Calculated properties

PBEsol+DMFT run on Pt2NiAg (R-3m), (11-20)-oriented surface, 5.5 Å film finished: long-time d-shell moment in the paramagnet (maximum over sites) = 0.911 μ_B, largest instantaneous d-shell magnetic moment = 1.069 μ_B
PBEsol+DMFT run on CsCl-type RuSi (Pm-3m) finished: long-time d-shell moment in the paramagnet (maximum over sites) = 0.000 μ_B, largest instantaneous d-shell magnetic moment = 1.397 μ_B
PBEsol+DMFT run on FeCo5Pt4 (Amm2) finished: long-time d-shell moment in the paramagnet (maximum over sites) = 2.283 μ_B, largest instantaneous d-shell magnetic moment = 2.640 μ_B
PBEsol+DMFT run on Cs2MnF2Cl4 (I4/mmm), (100)-oriented surface, 3.4 Å film finished: long-time d-shell moment in the paramagnet (maximum over sites) = 3.146 μ_B, largest instantaneous d-shell magnetic moment = 3.337 μ_B